Task: estimate the RPBE ΔSCF on r²SCAN+rVV10 geometries result for a C atom (bonded to 3 H and O; one of 3 alike) of intact adsorbed Si(nPr)(OMe)3 on pristine copper (111) substrate (surface concentration Γ = 0.67 nm⁻²) (remark: not checked against measurements).
Answer: core-level C 1s binding-energy shift (relative to C bonded to 3 H and O in gaseous Si(nPr)(OMe)3, a mean over 3 such atoms, after adding the adsorbate-free surface's work function) -0.90 eV

Q: What does r²SCAN give for the Si_Ge-Ga_Ge associate in Ge (germanium) (at the measured lattice, charge -1, C3v symmetry, local vibrational mode: the highest of 2, mainly a stretch of Ga-Si)?
A: The kinetic energy distribution (KED) fraction for the Si atom in the defect is 0.80, the kinetic energy fraction of the mode localized on a Ga neighbor at 2.39 Å from the defect Si is 0.14 and the vibration angle of the defect's Si atom from a ⟨111⟩ direction is 2 deg.